GGA-PBEsol predicts that LaYAgAl [F-43m] has a lowest optical phonon at the zone centre (negative if imaginary) of 63.75 cm⁻¹.
PET-MAD-S 1.6 (machine-learned potential) gives CaScSe2 [R-3m] a lowest optical phonon at the zone centre (negative if imaginary) of 144.8 cm⁻¹.
PET-OMat-S (machine-learned potential) gives Ba2InTe4 [P21/m] a lowest optical phonon at the zone centre (negative if imaginary) of 35.00 cm⁻¹.
GGA-PBEsol predicts that Ru3Ni [P-6m2] has a lowest optical phonon at the zone centre (negative if imaginary) of 131.4 cm⁻¹.
GGA-PBEsol gives Nb2RuTe4 [C2/m] a lowest optical phonon at the zone centre (negative if imaginary) of 68.40 cm⁻¹.
PET-MAD-S 1.6 (machine-learned potential) gives ordered Zr0.5Ti1.5Ge [I4mm] a lowest optical phonon at the zone centre (negative if imaginary) of 107.9 cm⁻¹.
EAM (force field) predicts that Fe2PtAu [P4/mmm] has a lowest optical phonon at the zone centre (negative if imaginary) of 70.26 cm⁻¹.
GGA-PBEsol predicts that LaCoNiAs2 [I-4m2] has a lowest optical phonon at the zone centre (negative if imaginary) of 37.80 cm⁻¹.